First-principles data

L21 Ni2TaAl; r2SCAN; width of the hyperbolic range of photon energy: 0.00 eV; chroma C*: 7; lightness L*: 73; redness a*: -6; yellowness b*: 4; least plasma energy over polarisations: 4.21 eV
ScRu2B3 (Cmcm); r2SCAN; width of the hyperbolic range of photon energy: 0.04 eV; chroma C*: 2; lightness L*: 78; redness a*: -2; yellowness b*: 0.0; least plasma energy over polarisations: 1.62 eV